{"formula": "orthorhombic BiAsTe", "sg": "Pnma", "case": "keeping the BiAsSe lattice", "xc": "r2SCAN+D3(BJ)", "calculated band gap [eV]": 0.0}
{"formula": "tetragonal Mn4Fe", "sg": "I4/m", "xc": "r²SCAN", "density of states within about 0.2 eV of the Fermi level [states/eV per atom]": 0.980, "spin polarisation near the Fermi level [%]": 54.36, "largest spin moment on one atom [μB]": 2.321}
{"formula": "monoclinic MnCr2Co3", "sg": "C2/m", "xc": "MACE-MPA-0 (machine-learned potential)", "formation energy [eV per atom]": 0.0}
{"formula": "Pb7Se5Te2", "sg": "R3m", "xc": "GGA-PBEsol", "formation energy [eV per atom]": -0.3}
{"formula": "tetragonal Nb2CoIrNi8", "sg": "P-4m2", "xc": "GGA-PBEsol", "spin polarisation near the Fermi level [%]": -27.29, "largest spin moment on one atom [μB]": 1.446}
{"formula": "monoclinic Pb3CdSeTe3", "sg": "Cm", "case": "+1% (001) biaxial strain", "xc": "PET-OMat-S (machine-learned potential)", "volume [Å³ per atom]": 33}
{"formula": "trigonal NbMo2O8", "sg": "P-3m1", "case": "keeping the CrMo2O8 lattice", "xc": "SCAN", "density of states within about 0.4 eV of the Fermi level [states/eV per atom]": 0.266}
{"formula": "CuAgC8As6", "sg": "Cm", "xc": "rev-vdW-DF2", "density of states within about 0.4 eV of the Fermi level [states/eV per atom]": 0.256}
{"formula": "monoclinic MnPtO4", "sg": "C2/m", "xc": "BEEF-vdW", "bulk modulus [GPa]": 56}
{"formula": "Ti2Co", "sg": "I4/mmm", "xc": "LDA", "density of states within about 0.2 eV of the Fermi level [states/eV per atom]": 0.952, "mean Fermi velocity [10⁵ m/s]": 2.586, "largest spin moment on one atom [μB]": 0.000}
{"formula": "rhombohedral Sc2SeTe2", "sg": "R-3m", "xc": "optB88-vdW", "elastic constant C33 [GPa]": 43.10, "elastic constant C44 [GPa]": 11.76, "Poisson's ratio (Hill average)": 0.242}
{"formula": "trigonal Hg5ZnSe5Te", "sg": "P3", "xc": "r²SCAN", "density [g/cm³]": 7.509, "mean distance to the nearest neighbour [Å]": 2.608, "lattice constant a [Å]": 7.539, "lattice constant c [Å]": 7.147, "mean distance from the Hg site to its 4 nearest neighbours [Å]": 2.714}
{"formula": "TiPdSi2", "sg": "P4/mmm", "case": "+2% biaxial strain in the (001) plane, other dimensions held", "xc": "LDA", "density of states within about 0.2 eV of the Fermi level [states/eV per atom]": 0.491, "mean Fermi velocity [10⁵ m/s]": 4.204, "energy relative to the unstrained cell [meV/atom]": 12.29, "mean in-plane stress, positive in tension [GPa]": 6.936}
{"formula": "orthorhombic CaMg2Ir", "sg": "Cmcm", "xc": "vdW-DF2", "formation energy [eV per atom]": -0.6}
{"formula": "monoclinic CoPd3In2", "sg": "Cm", "xc": "HSE", "density of states within about 0.4 eV of the Fermi level [states/eV per atom]": 0.297, "spin polarisation near the Fermi level [%]": -2.59, "largest spin moment on one atom [μB]": 1.971}
{"formula": "trigonal Cd2Pb3SnS6", "sg": "P3m1", "xc": "GGA-PBEsol", "volume [Å³ per atom]": 23}